{"formula": "non-crystalline In-Zn oxide of metal composition In:Zn = 5:1", "case": "O atom (bonded to 3 In and 1 Zn; to 3 In without the defect; 2.42 Å from the defect) at an O vacancy (charge +2; the missing O was bonded to 2 In and 1 Zn; nearest metals In at 1.9 Å, Zn at 2.0 Å, In at 2.2 Å, In at 3.0 Å and In at 3.2 Å)", "xc": "LAK on r2SCAN geometries", "remark": "such values missed their lab check; a learned potential made the glass; the structure isn't a minimum in HSE06", "nuclear quadrupole coupling constant C_Q of ¹⁷O [MHz]": -2.31}
{"formula": "non-crystalline In-Ga oxide of metal composition In:Ga = 2:1", "case": "O atom (bonded to 2 In and 1 Ga; 3.38 Å from the defect) at an O vacancy (charge 0; the missing O was bonded to 1 In and 2 Ga; nearest metals In at 1.7 Å, Ga at 1.8 Å, Ga at 2.5 Å, Ga at 3.3 Å and In at 3.4 Å)", "xc": "HSE06 on r2SCAN geometries", "remark": "such values missed their lab check; a learned potential made the glass; includes a lasting rearrangement of the glass", "nuclear quadrupole coupling constant C_Q of ¹⁷O [MHz]": 3.85}
{"formula": "a-InGaZnO₄ model prepared by cooling at 270 K/ps", "case": "O atom (neighbours Ga at 1.89 Å (which has 4 O), In at 2.06 Å (5 O), In at 2.07 Å (5 O); 2.47 Å from the defect) at interstitial H (charge -1; as H on metal; nearest metals Ga at 1.8 Å, Zn at 1.8 Å, Zn at 2.0 Å, Ga at 2.7 Å and In at 3.5 Å)", "xc": "HSE06 on r2SCAN geometries", "remark": "such values missed their lab check; a learned potential made the glass; usually not the lowest form at this charge", "nuclear quadrupole coupling constant C_Q of ¹⁷O [MHz]": 6.47, "EFG asymmetry parameter η": 0.25}
{"formula": "amorphous In-Ga-Zn oxide (In:Ga:Zn = 2:1:2)", "case": "O atom (bonded to 3 In and 1 Zn; 2.45 Å from the defect) at an O vacancy holding one H (charge +1; as H on metal; the missing O was bonded to 2 In and 2 Zn; nearest metals In at 2.1 Å, In at 2.3 Å, Zn at 2.5 Å, Zn at 3.1 Å and In at 3.7 Å)", "xc": "HSE06 on r2SCAN geometries", "remark": "such values missed their lab check; a learned potential made the glass", "nuclear quadrupole coupling constant C_Q of ¹⁷O [MHz]": 2.48}
{"formula": "amorphous InGaZnO_x (In/Ga/Zn molar ratio 5/1/3)", "case": "O atom (bonded to 2 In and 1 Ga; to 3 In and 1 Ga without the defect; 3.63 Å from the defect) at interstitial H (charge -1; as a hydroxyl; nearest metals Zn at 2.6 Å, In at 2.8 Å, In at 2.9 Å, In at 3.1 Å and In at 3.1 Å)", "xc": "HSE06 on r2SCAN geometries", "remark": "such values missed their lab check; a learned potential made the glass; metals trap two of the electrons, and in HSE06 such forms are almost never as stable as charge +1; includes a lasting rearrangement of the glass", "nuclear quadrupole coupling constant C_Q of ¹⁷O [MHz]": -4.84}
{"formula": "non-crystalline Ga-Zn oxide of metal composition Ga:Zn = 1:2", "case": "O atom (bonded to 1 Ga and 3 Zn; 3.65 Å from the defect) at an O vacancy holding one H (charge +1; as H on metal; the missing O was bonded to 4 Zn; nearest metals Zn at 1.8 Å, Zn at 2.0 Å, Zn at 2.5 Å, Zn at 3.0 Å and Ga at 3.0 Å)", "xc": "HSE06 on r2SCAN geometries", "remark": "such values missed their lab check; a learned potential made the glass", "nuclear quadrupole coupling constant C_Q of ¹⁷O [MHz]": -3.99}
{"formula": "amorphous InGaZnO_x (In/Ga/Zn molar ratio 2/2/1)", "case": "O atom (bonded to 1 In, 1 Ga and 1 Zn at 1.89 to 2.12 Å) (the higher in coupling of 2 such), defect-free, quenched sample 6", "xc": "r²SCAN", "remark": "such values missed their lab check; a learned potential made the glass", "nuclear quadrupole coupling constant C_Q of ¹⁷O [MHz]": 6.04, "EFG asymmetry parameter η": 0.49}
{"formula": "non-crystalline In-Zn oxide of metal composition In:Zn = 1:1", "case": "O atom (bonded to 1 In and 3 Zn; 3.23 Å from the defect) at an O vacancy (charge +2; the missing O was bonded to 1 In and 3 Zn; nearest metals Zn at 2.3 Å, Zn at 2.3 Å, Zn at 2.5 Å, In at 2.5 Å and Zn at 3.0 Å)", "xc": "r²SCAN", "remark": "such values missed their lab check; a learned potential made the glass", "nuclear quadrupole coupling constant C_Q of ¹⁷O [MHz]": -2.69, "EFG asymmetry parameter η": 0.28}
{"formula": "amorphous InGaZnO_x (In/Ga/Zn molar ratio 1/1/2)", "case": "O atom (bonded to 2 In and 1 Zn; 2.58 Å from the defect) at an O vacancy holding two H (charge 0; as two H on metals; the missing O was bonded to 2 In and 2 Zn; nearest metals Zn at 1.8 Å, In at 2.2 Å, In at 2.4 Å, Zn at 3.0 Å and Ga at 3.4 Å)", "xc": "LAK on r2SCAN geometries", "remark": "such values missed their lab check; a learned potential made the glass", "nuclear quadrupole coupling constant C_Q of ¹⁷O [MHz]": 4.42}
{"formula": "amorphous InGaZnO_x (In/Ga/Zn molar ratio 2/3/1)", "case": "O atom (bonded to 2 In and 1 Zn at 1.85 to 2.14 Å), defect-free, quenched sample 1", "xc": "r2SCAN with semicore states", "remark": "such values missed their lab check; a learned potential made the glass", "nuclear quadrupole coupling constant C_Q of ¹⁷O [MHz]": 3.13}
{"formula": "amorphous InGaZnO_x (In/Ga/Zn molar ratio 5/1/6)", "case": "O atom (neighbours Zn at 1.91 Å (which has 3 O), Zn at 1.97 Å (4 O), Zn at 2.03 Å (4 O), Zn at 2.07 Å (4 O); 2.57 Å from the defect) at an O vacancy holding one H (charge -1; as H on metal; the missing O was bonded to 1 In, 1 Ga and 2 Zn; nearest metals Zn at 2.0 Å, In at 2.1 Å, Zn at 2.3 Å, Ga at 2.4 Å and Zn at 2.9 Å)", "xc": "r²SCAN", "remark": "such values missed their lab check; a learned potential made the glass; it may ionize in a larger cell; metals trap two of the electrons, and in HSE06 such forms are almost never as stable as charge +1; the sign means little, as η is near 1", "nuclear quadrupole coupling constant C_Q of ¹⁷O [MHz]": 1.55, "EFG asymmetry parameter η": 0.99}
{"formula": "amorphous InGaZnO_x (In/Ga/Zn molar ratio 1/3/2)", "case": "O atom (bonded to 1 In and 3 Zn; 3.73 Å from the defect) at an O vacancy holding two H (charge +2; as one H on metal and a hydroxyl; the missing O was bonded to 2 Ga and 1 Zn; nearest metals Ga at 1.7 Å, Zn at 1.9 Å, Ga at 2.5 Å, Ga at 3.1 Å and In at 3.5 Å)", "xc": "LAK on r2SCAN geometries", "remark": "such values missed their lab check; a learned potential made the glass", "nuclear quadrupole coupling constant C_Q of ¹⁷O [MHz]": 2.22}
{"formula": "non-crystalline Ga-Zn oxide of metal composition Ga:Zn = 5:1", "case": "O atom (bonded to 2 Ga and 1 Zn; 3.32 Å from the defect) (the lower in coupling of 2 such) at an O vacancy holding one H (charge -1; as H on metal; the missing O was bonded to 3 Ga; nearest metals Ga at 1.3 Å, Ga at 2.0 Å, Ga at 2.4 Å, Ga at 3.0 Å and Ga at 3.5 Å)", "xc": "HSE06 on r2SCAN geometries", "remark": "such values missed their lab check; a learned potential made the glass; metals trap two of the electrons, and in HSE06 such forms are almost never as stable as charge +1", "nuclear quadrupole coupling constant C_Q of ¹⁷O [MHz]": 4.67}
{"formula": "non-crystalline In-Ga oxide of metal composition In:Ga = 3:1", "case": "O atom (of a hydroxyl; neighbours In at 2.08 Å (which has 5 O), In at 2.19 Å (6 O); H at 0.970 Å; 0.97 Å from the defect) at interstitial H (charge +1; as a hydroxyl; nearest metals In at 2.6 Å, In at 2.6 Å, Ga at 2.8 Å, In at 2.8 Å and In at 3.2 Å)", "xc": "HSE06 on r2SCAN geometries", "remark": "such values missed their lab check; a learned potential made the glass; includes a lasting rearrangement of the glass", "nuclear quadrupole coupling constant C_Q of ¹⁷O [MHz]": -6.86, "EFG asymmetry parameter η": 0.48}
{"formula": "amorphous InGaZnO_x (In/Ga/Zn molar ratio 2/1/1)", "case": "O atom (bonded to 4 In; 2.94 Å from the defect) at an O vacancy (charge 0; the missing O was bonded to 2 In and 2 Zn; nearest metals In at 1.3 Å, In at 1.8 Å, Zn at 2.3 Å, Zn at 2.7 Å and Ga at 3.5 Å)", "xc": "LAK on r2SCAN geometries", "remark": "such values missed their lab check; a learned potential made the glass; includes a lasting rearrangement of the glass", "nuclear quadrupole coupling constant C_Q of ¹⁷O [MHz]": 2.06}
{"formula": "amorphous InGaZnO_x (In/Ga/Zn molar ratio 1/3/6)", "case": "O atom (bonded to 4 Zn at 1.95 to 2.01 Å), defect-free, quenched sample 1", "xc": "r2SCAN with semicore states", "remark": "such values missed their lab check; a learned potential made the glass", "nuclear quadrupole coupling constant C_Q of ¹⁷O [MHz]": 1.64}